formula & system & theory & remark & F dissociation energy to an interstitial site 5.2 Å into a-Al$_2$O$_3$, E$_F$ at the Al$_{0.25}$Ga$_{0.75}$N VBM (positive if bound) [eV] \\
\hline
(V_O + F) near the interface of Al$_{0.25}$Ga$_{0.75}$N(0001) with overlying Al$_2$O$_3$ & interface 2 between Al$_{0.25}$Ga$_{0.75}$N (N face, (000$\bar{1}$)) and amorphous Al$_2$O$_3$, 1.1 Å into the Al$_2$O$_3$ & DFT (r2SCAN) & one site in one model; a nearby site is lower; a lower state of another sort isn't counted; a lower structure may be missing; not checked against measurements & 3.46 \\